Task: estimate the GGA-PBE result for the neutral N interstitial in hexagonal Hf$_{2}$S (No. 194) (supercell size: 24 atoms, chemical potential limit: Hf-rich).
Answer: formation energy -3.41 eV

Q: What does DFT-LDA give for a neutral Cd monovacancy (site 1 of 2) in rhombohedral ordered CdTe$_{0.75}$Se$_{0.25}$ (No. 160) (biaxially strained by -3% in the (111) plane, supercell of 32 atoms, pure-element chemical potentials) (remark: doubtful)?
A: The formation energy is 1.69 eV.